Calculated properties

Compound	Case	Theory	Remark	Result
silanol-terminated SiO2 (α-cristobalite, (101) face) with 4.9 single ≡Si–OH sites per nm²	Hf atom (in C2H7HfO2; bonded to H and 2 O, and to 2 O of the surface) of the adsorbed product of the step O-Hf(OMe)3* → O-HfH(OMe)2* + H2C=O (earlier: Hf(OMe)4 monomer binds at O-H and loses OMe as MeOH), 0.61 nm⁻² coverage	PBEsol ΔSCF on r2SCAN+rVV10 geometries	its lab check passed, but had no case like this; its calibration, in a metal, may not carry over; the product may have lower forms; less sure for a transition metal in a compound	Hf 4f7/2 XPS binding energy referred to the vacuum level of the surface before adsorption and calibrated to a single measured peak 21.98 eV
fluorinated monoclinic HfO2(-111), with 18.3 F per nm²	surface Hf atom (bonded to 3 F and 4 O; 2.7 Å below the surface's top heavy atom; one of 3 alike)	PBEsol ΔSCF on r2SCAN+rVV10 geometries	its lab check passed, but had no case like this; the surface is metastable, as it has a lower form; its calibration, in a metal, may not carry over; less sure for a transition metal in a compound	Hf 4f7/2 XPS binding energy on the vacuum scale with single-line experimental calibration 24.05 eV